We ran DFT (r2SCAN) on V3C2F in P-4m2 (on the lattice of Ti3C2F) and found that its calculated band gap is 0.00 eV.